[DFT-PBEsol] CuCo(112̄0) slab (No. 187), 4.9 Å film (remark: doubtful): spin polarization near the Fermi level = -66.65 %
[DFT-PBEsol] B2 iron monoaluminide(110) slab, 4.0 Å film: spin polarization near the Fermi level = -47.53 %
[DFT-PBEsol] manganese bismuthide(101̄0) slab (No. 194), 3.7 Å film (remark: doubtful): spin polarization near the Fermi level = -49.09 %
[DFT-PBE] RhBaSrO₄ (No. 107) (remark: doubtful): spin polarization near the Fermi level = -23.74 %, largest local spin magnetic moment μ_spin = 0.362 μ_B
[DFT-PBE] CoAg (P-6m2), (11-20) surface, 8.1 Å film: spin polarization near the Fermi level = -68.12 %, largest local spin magnetic moment μ_spin = 1.809 μ_B
[DFT-PBE] B2 TiCo, zinc dopant on a titanium site, 1 in 16: spin polarization near the Fermi level = 27.18 %
[r2SCAN+rVV10] CrFeB4 (P-6m2), neutral Cr-on-Fe antisite, 24-atom cell (remark: doubtful: the k-mesh, or the interpolation on it, may be too coarse): spin polarization near the Fermi level = 3.42 %, net spin magnetic moment per cell = 3.098 μ_B, largest local spin magnetic moment μ_spin = 0.654 μ_B
[revPBE] Fe2CoPd (P4/mmm), (110) surface, 7.6 Å film (remark: doubtful): spin polarization near the Fermi level = -56.27 %
[DFT-PBE] CoPtFeMn(110) slab (No. 99), 8.2 Å film: spin polarization near the Fermi level = -37.80 %, largest local spin magnetic moment μ_spin = 3.807 μ_B
[revPBE] CuPt₂Co(110) slab (No. 47), 4.3 Å film (remark: doubtful): spin polarization near the Fermi level = -45.16 %
[vdW-DF] Mn4Ru2SiGe (P-4m2) (remark: doubtful: the average over energy may be far from the value at the Fermi level itself, and can even change the other way): spin polarization near the Fermi level = 78.64 %
[DFT-r2SCAN] Heusler Fe₂MnSi, copper dopant on a manganese site, 1 in 8: spin polarization near the Fermi level = 60.61 %, net spin magnetic moment per cell = 24.02 μ_B, largest local spin magnetic moment μ_spin = 2.940 μ_B